Simulation summary

| formula | symmetry | case | theory | remark | result |
|---|---|---|---|---|---|
| AlN | P63mc | C on Al's site at the I1 stacking fault on (0001), charge +1 | HSE06 on r2SCAN geometries | not checked against measurements | dopant segregation energy at the site closest to the fault plane, taken from the side of the polar fault with the lower dopant energy, negative values meaning segregation is favored 0.140 eV; dopant segregation energy at the most favorable site near the fault, taken from the side of the polar fault with the lower dopant energy, negative values meaning segregation is favored 0.008 eV |
| Pca2_1 ZrO2:La with 6.25% La on the cation sublattice and 1.56% compensating plus 1.56% uncompensated V_O on the O sublattice | - | stress-free, one quasi-random Zr30La2O62 cell, uniform polarization reversal with the polar and spacer layers swapping roles | PBEsol | not checked against measurements | switching barrier Eb 42.8 meV per formula unit; energy of the switched state referenced to the as-built state, dopants staying on the same sites 30.6 meV per formula unit; Ps = ΔP/2 along the c axis 46.4 μC/cm² |